1. SiGe$_{2}$ (No. 20): MACE-MPA-0 (machine-learned potential) mixing energy relative to Ge and Si in the P43212 structure 37.49 meV per atom